Computed values

1. (10-10) MnFeAs surface [P-62m, hexagonal], 16.1 Å thick layer: r2SCAN+rVV10 (remark: doubtful: it includes the strain energy of another functional's geometry) E_surf 1.6 J/m^2
2. Sc2Fe3Si [P63/mmc], (10-10) surface, 8.5 Å film: SevenNet-0 (machine-learned potential) E_surf 1.7 J/m^2
3. (0001) Sc2Pd2Sn surface [R-3m, rhombohedral], 14.7 Å thick layer: r²SCAN E_surf 1.4 J/m^2
4. Cu3Sn [P63/mmc], (11-20) surface, 13.7 Å film: PET-OMat-S (machine-learned potential) E_surf 1.0 J/m^2